According to SevenNet-l3i5 (machine-learned potential), SrMgCdAs₂O₈ (space group No. 146) has a maximum zone-centre vibrational frequency of the computational cell of 862.0 1/cm.

According to DFT-PBEsol, ZnTe (space group No. 62) (remark: doubtful: the cell may not be fully relaxed) has a maximum zone-centre vibrational frequency of the computational cell of 210.8 1/cm.

According to MACE-MPA-0 (machine-learned potential), SrNiSi3 (space group Fmm2) has a maximum zone-centre vibrational frequency of the computational cell of 331.9 1/cm.

According to DFT-r2SCAN, zinc-blende GaBi (space group No. 216) has a maximum zone-centre vibrational frequency of the computational cell of 192.1 1/cm, a Hill-averaged Poisson ratio of 0.266, a longitudinal sound velocity vl (polycrystalline) of 3.204 km s⁻¹, a transverse elastic wave velocity in the polycrystal of 1.810 km s⁻¹ and a Debye temperature from elastic wave velocities of 188.6 K.

According to GAM, Ba₂SrMg₂As₄ (space group No. 12) has a maximum zone-centre vibrational frequency of the computational cell of 245.0 1/cm and a mixing enthalpy with respect to C2/m Ba₃Mg₂As₄ and C2/m Sr₃Mg₂As₄ of -12.39 meV/atom.

At the SevenNet-l3i5 (machine-learned potential) level, CoIr2 (space group P-3m1) shows a maximum zone-centre vibrational frequency of the computational cell of 334.6 1/cm.

According to DFT-HSE06, Cd₃In₂GaP₃Se₃ (space group No. 8) has a maximum zone-centre vibrational frequency of the computational cell of 347.5 1/cm and a mixing enthalpy with respect to R3m CdInPSe and R3m CdGaPSe of -2.336 meV/atom.

At the MACE-MPA-0 (machine-learned potential) level, PtMn (space group P4/mmm) (-1.6% uniaxial strain along [001]) shows a maximum zone-centre vibrational frequency of the computational cell of 227.8 1/cm, an E_strain of 1.194 meV/atom and a uniaxial stress σ (positive in tension) of -1.445 GPa.